First-principles data

| Crystal | System | Method | Remark | Result |
|---|---|---|---|---|
| gas-phase reaction AsH2(NiPr2) → AsH3 + iPrN=CMe2 | - | ωB97M-V//PBE0-D3(BJ) | not checked against measurements; unsure, as CCSD(T) disagrees | ΔH^‡(298 K), single step 262.6 kJ mol⁻¹; one-step Gibbs energy of the transition state relative to the reactants at 298 K and 1 bar 262 kJ mol⁻¹; one-step Gibbs energy of the transition state relative to the reactants at 500 K and 1 bar 262 kJ mol⁻¹; one-step Gibbs energy of the transition state relative to the reactants at 700 K and 1 bar 262 kJ mol⁻¹ |
| gas-phase abstraction Cu(acac)2 + H → Cu(CH3C(O)CHC(CH2)O)(acac) + H2 | acac: acetylacetonate | ωB97M-V//ωB97X-D3(BJ) | this method missed its lab check on activation energies | transition-state enthalpy relative to the separated reactants at 298 K for the triplet pathway 29.6 kJ mol⁻¹ |
| gas-phase silylation CoCp(CO)2 + SiH4 → Co(SiH3)(CO)2 + CpH | - | PW6B95-D3(BJ)//ωB97X-D3(BJ) | not checked against measurements; the saddle lies below the separated products | transition-state enthalpy relative to the separated reactants at 298 K for the triplet pathway 165.2 kJ mol⁻¹ |
| gas-phase reaction Te(NiPr2)2 → TeH(NiPr2) + iPrN=CMe2 | - | ωB97M-V//PBE0-D3(BJ) | not checked against measurements; unsure, as CCSD(T) disagrees | ΔH^‡(298 K), single step 204.3 kJ mol⁻¹; one-step Gibbs energy of the transition state relative to the reactants at 298 K and 1 bar 206 kJ mol⁻¹; one-step Gibbs energy of the transition state relative to the reactants at 500 K and 1 bar 206 kJ mol⁻¹; one-step Gibbs energy of the transition state relative to the reactants at 700 K and 1 bar 206 kJ mol⁻¹ |
| gas-phase reaction Ni(CH2CHCH2)Cp → Ni + cyclo[CH(CH2CHCH2)CHCHCHCH] | - | PBE0-D3(BJ) | the same calculation in ωB97M-V missed its lab check on main-group barriers; the saddle lies below the separated products; the products need a change of spin | ΔH‡_298 (single step) 184.4 kJ mol⁻¹; entropy of activation at 298 K and 1 bar for a single step -13 J/(mol K) |
| gas-phase reaction Rh(acac)(cod) + H2 → RhH(cod) + Hacac | acac: acetylacetonato, cod: 1,5-cyclooctadiene | PBE0-D3(BJ) | not checked against measurements; the saddle lies below the separated products; oxidative addition wasn't searched | single-step enthalpy barrier at 298 K from separated reactants 100.5 kJ mol⁻¹; single-step activation entropy from isolated reactants at T = 298 K, p = 1 bar -99 J/(mol K) |
| gas-phase reaction Nb(NMe2)5 + H2 → NbH(NMe2)4 + HNMe2 | - | r2SCAN-D4//PBE0-D3(BJ) | not checked against measurements | single-step enthalpy barrier at 298 K from separated reactants 86.5 kJ mol⁻¹ |
| gas-phase oxidative addition RhCp + CH3OH → RhH(CH3O)Cp | - | PW6B95-D3(BJ)//ωB97X-D3(BJ) | the same calculation in ωB97M-V missed its lab check on activation energies | ΔH‡(298 K) relative to separated reactants on the singlet surface 9.0 kJ mol⁻¹ |
| gas-phase proton-transfer reaction SiCl(CH3)3 + HI → SiI(CH3)3 + HCl | - | PBE0-D3(BJ)//ωB97X-D3(BJ) | the same calculation in ωB97M-V missed its lab check on activation energies | ΔH‡(298 K) relative to separated reactants on the singlet surface 136.3 kJ mol⁻¹ |
| gas-phase reaction SnEt4 → SnHEt3 + C2H4 | - | ωB97M-V//PBE0-D3(BJ) | not checked against measurements | ΔH^‡(298 K), single step 314.1 kJ mol⁻¹; one-step Gibbs energy of the transition state relative to the reactants at 298 K and 1 bar 315 kJ mol⁻¹; one-step Gibbs energy of the transition state relative to the reactants at 500 K and 1 bar 313 kJ mol⁻¹; one-step Gibbs energy of the transition state relative to the reactants at 700 K and 1 bar 311 kJ mol⁻¹ |
| the gas-phase reaction Mg(OiPr)2 → Mg(OH)(OiPr) + propene | - | r2SCAN-D4//PBE0-D3(BJ) | not checked against measurements | ΔH^‡(298 K), single step 248.9 kJ mol⁻¹ |
| gas-phase reaction WOBr4 + H2 → W(O)HBr3 + HBr | - | r2SCAN-D4//PBE0-D3(BJ) | not checked against measurements | single-step enthalpy barrier at 298 K from separated reactants 100.9 kJ mol⁻¹ |
| gas-phase reaction Hf(N(CH3)2)3Cp + cyclo[NHSiH2NHSiH2] → Hf(cyclo[NSiH2NHSiH2])(N(CH3)2)3 + CpH | second reactant: a molecular model of a silazane ring of two Si; surface modeled: silicon nitride | PW6B95-D3(BJ)//ωB97X-D3(BJ) | not checked against measurements; a structure keeps a stray imaginary mode | ΔH‡(298 K) relative to separated reactants on the singlet surface 97.5 kJ mol⁻¹ |
| the gas-phase reaction As(vinyl)3 → AsH(vinyl)2 + C2H2 | - | r2SCAN-D4//PBE0-D3(BJ) | not checked against measurements | ΔH^‡(298 K), single step 326.8 kJ mol⁻¹ |
| the gas-phase ligand exchange Al(CH3)2Cl + SiCl4 → Al(CH3)Cl2 + SiCl3CH3 | - | ωB97M-V//ωB97X-D3(BJ) | not checked against measurements | ΔH‡(298 K) relative to separated reactants on the singlet surface 86.2 kJ mol⁻¹ |
| the gas-phase reaction MoCl5 + SiF(OSiH3)3 → MoCl4F + SiCl(OSiH3)3 | second reactant: a molecular model of a fluoride; surface modeled: silica | PW6B95-D3(BJ)//ωB97X-D3(BJ) | not checked against measurements | Δ‡H at 298 K (doublet PES, referenced to separated reactants) 73.7 kJ mol⁻¹ |
| gas-phase reaction LaEt3 + H2O → LaEt2(OH) + C2H6 | - | PBE0-D3(BJ) | not checked against measurements; the reactants first form a complex; the barrier from the reactants' complex may be much higher | single-step enthalpy barrier at 298 K from separated reactants -63.5 kJ mol⁻¹; single-step activation entropy from isolated reactants at T = 298 K, p = 1 bar -139 J/(mol K) |
| silyl-transfer reaction WBr5 + Si2H6 → W(SiH3)Br4 + SiH3Br in the gas phase | - | PBE0-D3(BJ)//ωB97X-D3(BJ) | not checked against measurements; strong spin-orbit coupling is left out | Δ‡H at 298 K (doublet PES, referenced to separated reactants) 99.5 kJ mol⁻¹ |
| gas-phase reaction Ga(iPr)3 + H2O → Ga(iPr)2(OH) + C3H8 | - | ωB97M(2)//PBE0-D3(BJ) | not checked against measurements; the barrier from the reactants' complex may be much higher | single-step enthalpy barrier at 298 K from separated reactants 39.8 kJ mol⁻¹ |
| gas-phase protolysis MoO2Cl2 + HN(CH3)2 → MoO2(N(CH3)2)Cl + HCl | - | PW6B95-D3(BJ)//ωB97X-D3(BJ) | the same calculation in ωB97M-V missed its lab check on activation energies | ΔH‡(298 K) relative to separated reactants on the singlet surface 42.2 kJ mol⁻¹ |
| gas-phase reaction Mo(OEt)6 → MoH(OEt)5 + MeCHO | - | r2SCAN-D4//PBE0-D3(BJ) | not checked against measurements | ΔH^‡(298 K), single step 185.3 kJ mol⁻¹ |
| the gas-phase oxidative addition RhCl(CO) + CH3OH → RhH(CH3O)Cl(CO) | - | r2SCAN-D4//ωB97X-D3(BJ) | the same calculation in ωB97M-V missed its lab check on activation energies | ΔH‡(298 K) relative to separated reactants on the singlet surface -15.2 kJ mol⁻¹ |
| the gas-phase reaction Al(N(CH3)2)2(dmap) → Al(CH3N(CH2)CH2CH(CH3)O)(N(CH3)2) + HN(CH3)2 | dmap: 1-dimethylamino-2-propoxide | RPBE//PBE0-D3(BJ) | the same calculation in ωB97M-V missed its lab check on main-group barriers | ΔH‡_298 (single step) 152.0 kJ mol⁻¹ |
| gas-phase reaction HfCpCl3 + SiH(OSiH3)3 → HfHCpCl2 + SiCl(OSiH3)3 | second reactant: a molecular model of a hydride; surface modeled: silica | ωB97M-V//ωB97X-D3(BJ) | not checked against measurements; the saddle lies below the separated products; another of the model's groups binds in the highest saddle, which may lie too low | ΔH‡(298 K) relative to separated reactants on the singlet surface 61.4 kJ mol⁻¹ |
| gas-phase reaction MoH2Cp2 + Si(O)(OSiH3)2 → MoH(OSiH(OSiH3)2)Cp2 | second reactant: a molecular model of a silanone, which is an Si=O; surface modeled: silica | r2SCAN-D4//ωB97X-D3(BJ) | not checked against measurements | ΔH‡(298 K) relative to separated reactants on the singlet surface -37.3 kJ mol⁻¹ |
| gas-phase reaction Si(CH3)2(N(CH3)2)2 + SiF(OSiH3)3 → SiF(CH3)2(N(CH3)2) + Si(OSiH3)3(N(CH3)2) | second reactant: a molecular model of a fluoride; surface modeled: silica | r2SCAN-D4//ωB97X-D3(BJ) | not checked against measurements | ΔH‡(298 K) relative to separated reactants on the singlet surface 63.5 kJ mol⁻¹ |
| gas-phase reaction Si(NHtBu)(NMe2)3 → Si(NH2)(NMe2)3 + Me2C=CH2 | - | ωB97M(2)//PBE0-D3(BJ) | not checked against measurements | ΔH^‡(298 K), single step 295.6 kJ mol⁻¹ |
| the gas-phase reaction SiH(NMe2)3 → Si(NMe2)2 + HNMe2 | - | CCSD(T)//PBE0-D3(BJ) | not checked against measurements | ΔH^‡(298 K), single step 296.1 kJ mol⁻¹ |
| gas-phase reaction SiH2(NMe2)2 + NH3 → SiH(NH2)(NMe2)2 + H2 | - | ωB97M(2)//PBE0-D3(BJ) | not checked against measurements; the barrier from the reactants' complex may be much higher | single-step enthalpy barrier at 298 K from separated reactants 146.3 kJ mol⁻¹ |
| gas-phase reaction Al(C2H5)Br2 → AlHBr2 + C2H4 | - | ωB97M(2)//PBE0-D3(BJ) | the same calculation in ωB97M-V missed its lab check on main-group barriers | ΔH‡_298 (single step) 156.7 kJ mol⁻¹ |
| gas-phase proton-transfer reaction TiCl4 + CH3OH → Ti(CH3O)Cl3 + HCl | - | PW6B95-D3(BJ)//ωB97X-D3(BJ) | the same calculation in ωB97M-V missed its lab check on activation energies | ΔH‡(298 K) relative to separated reactants on the singlet surface 21.1 kJ mol⁻¹ |
| gas-phase reaction cyclo[C(CH3)(SiH3)CHCHCHCH] → cyclo[CH(CH3)CHCHCHCH] + SiH2 | - | CCSD(T)//ωB97M-V | the same calculation in ωB97M-V missed its lab check on main-group barriers | ΔH‡_298 (single step) 276.6 kJ mol⁻¹ |